Simulation summary

- orthorhombic PtGe(001)/hexagonal Si3N4(10-10): r2SCAN+rVV10 (remark: this method failed a lab check: work of separation) ideal work of separation (W_sep) 2.09 J m-2
- FN3Ta2 [P21]: r2SCAN+rVV10 W_ad on Cu(001) (r²SCAN+rVV10) 1.57 J m-2, interfacial energy γ with the copper (001) surface calculated using r2SCAN+rVV10 1.83 J m-2, wetting ratio with the copper (001) surface calculated using r2SCAN with the rVV10 van der Waals correction 0.38
- P4/nmm CuMnAs(001) on Fm-3m MgO(100): r2SCAN+rVV10 closest atomic contact across the interface 2.20 angstrom, interfacial dipole 1.70 eV
- Nb8AuIn intermetallic [P4mm]: r2SCAN theoretical bandgap 0.00 eV
- cubic KCl(100)/cubic In2O3(100): r2SCAN+rVV10 closest atomic contact across the interface 2.49 angstrom
- cubic ZnGa2O4(100)/tetragonal Ba3TiS5(001): r2SCAN+rVV10 ideal work of separation (W_sep) 1.62 J m-2, closest atomic contact across the interface 2.33 angstrom, interfacial dipole 0.484 eV
- tetragonal Pt3Ge(101)/antifluorite Li2O(111): r2SCAN+rVV10 (remark: this method failed a lab check: work of separation) ideal work of separation (W_sep) 1.03 J m-2
- Be2F17H4Li2Lu3NNa [R3]: r2SCAN D_calc 4.87 g/cm³, decomposition energy (negative if stable) 72 meV/atom, cohesive energy (E_coh) 5.02 eV per atom
- CN3Ta4 [P-6m2]: r2SCAN first-stage gravimetric Al uptake capacity 1.4 %
- ML HfSe2/Nb2CS2 interface: r2SCAN+rVV10 with HSE06 band edges (remark: this method failed a lab check: a barrier's change between two contacts, against spectra) n-type barrier height 0.904 eV, p-type barrier height 0.232 eV
- Hg0.625Zn0.375S0.8125Te0.1875/Zn0.8125Cd0.1875Se on Zn0.0625Cd0.9375S(110): HSE06+SOC conduction band offset of Zn0.8125Cd0.1875Se with respect to Hg0.625Zn0.375S0.8125Te0.1875 0.785 eV, valence band offset of Hg0.625Zn0.375S0.8125Te0.1875 with respect to Zn0.8125Cd0.1875Se 0.233 eV, theoretical energy gap of Hg0.625Zn0.375S0.8125Te0.1875 0.887 eV, theoretical energy gap of Zn0.8125Cd0.1875Se 1.91 eV
- C2NV6 [P-31m]: r2SCAN+rVV10 mean atomic volume 10.6 Å^3/atom
- Fm-3m LiBr(100) on I-42d CuGaS2(110), fit 3: r2SCAN+rVV10 with HSE06 band edges valence band offset of LiBr with respect to CuGaS2 -1.91 eV, conduction band offset of LiBr with respect to CuGaS2 2.04 eV
- ε-GaSe(0001)/hexagonal Si3N4(0001) heterojunction: r2SCAN+rVV10 with HSE06 band edges valence band offset of GaSe with respect to Si3N4 -0.0608 eV, conduction band offset of GaSe with respect to Si3N4 -4.07 eV
- hexagonal FeSn(10-10)/TiO2(101) (P42/mnm): r2SCAN+rVV10 closest atomic contact across the interface 1.96 angstrom, interfacial dipole -0.187 eV
- P63/mmc TaS2(0001) on Cmcm CaAg(001): r2SCAN+rVV10 ideal work of separation (W_sep) 2.07 J m-2, closest atomic contact across the interface 2.62 angstrom, contact potential difference 2.91 eV
- ML phosphorene/RhTe2 interface: r2SCAN+rVV10 with HSE06 band edges (remark: this method failed a lab check: a barrier's change between two contacts, against spectra) n-type barrier height 1.09 eV, p-type barrier height 0.431 eV
- cubic SrF2(110)/cubic La2O3(110) heterojunction: r2SCAN+rVV10 with HSE06 band edges valence band offset of SrF2 with respect to La2O3 -3.32 eV, conduction band offset of SrF2 with respect to La2O3 0.845 eV
- bcc K(111)/fcc Au(111): r2SCAN+rVV10 ideal work of separation (W_sep) 1.31 J m-2, closest atomic contact across the interface 3.06 angstrom, contact potential difference -2.96 eV
- SiO2(001) (P41212)/tetragonal Ba2OTe(001): r2SCAN+rVV10 ideal work of separation (W_sep) 1.73 J m-2, closest atomic contact across the interface 2.51 angstrom, interfacial dipole 2.79 eV
- tetragonal AgInS2(101)/cubic InP(110): r2SCAN+rVV10 ideal work of separation (W_sep) 0.797 J m-2, closest atomic contact across the interface 2.14 angstrom, interfacial dipole 0.519 eV
- cubic KMgF3(100)/tetragonal SrWO4(001): r2SCAN+rVV10 ideal work of separation (W_sep) 0.953 J m-2, closest atomic contact across the interface 2.16 angstrom, interfacial dipole 0.623 eV
- cubic CaO(100)/tetragonal Na2HgO2(001): r2SCAN+rVV10 ideal work of separation (W_sep) 1.25 J m-2, closest atomic contact across the interface 2.26 angstrom, interfacial dipole 1.31 eV
- P63/mmc Zn(10-10) on Pnnm Zr2Se(100): r2SCAN+rVV10 ideal work of separation (W_sep) 1.65 J m-2, closest atomic contact across the interface 2.66 angstrom, contact potential difference 0.402 eV
- MAX-phase Zr2InN(0001) on a fluorite CaF2(111) substrate: r2SCAN+rVV10 with HSE06 band edges (remark: this method failed a lab check: a barrier's change between two metals on one substrate) n-type barrier height 3.28 eV, p-type barrier height 6.21 eV
- tantalum cobalt silicide TaCoSi [Pnma]: r2SCAN shear elastic modulus 150 GPa, Young modulus 377 GPa
- rhombohedral LaAlO3(11-20)/tetragonal CuGaS2(110) heterojunction: r2SCAN+rVV10 with HSE06 band edges valence band offset of LaAlO3 with respect to CuGaS2 -2.76 eV, conduction band offset of LaAlO3 with respect to CuGaS2 0.302 eV
- zirconium niobium nitride Zr3NbN [Pm-3m], partner: Mg(0001), face: (1 1 1): r2SCAN r²SCAN adhesion energy per unit area on magnesium (0001) 2.51 J m-2, wetting ratio with the magnesium (0001) surface calculated using the r²SCAN meta-GGA 2.06
- cubic LaS(100)/TaN(10-10) (P-62m), fit 3: r2SCAN+rVV10 closest atomic contact across the interface 2.33 angstrom
- gallium aluminum oxide GaAl5O9 [P-3]: r2SCAN bulk modulus K 253 GPa
- ML SnS/Mo(111) interface: r2SCAN+rVV10 with HSE06 band edges (remark: the sheet didn't stay whole; this method failed a lab check: a barrier's change between two contacts, against spectra) n-type barrier height 0.638 eV, p-type barrier height 1.50 eV
- C16 Zr2Ni [I4/mcm], partner: MgO(001): r2SCAN r²SCAN work of adhesion W_ad with MgO(001) 0.84 J m-2, wetting ratio on MgO(001) (r2SCAN) 0.22, MgO(001) interface energy σ_int from r2SCAN DFT 2.17 J m-2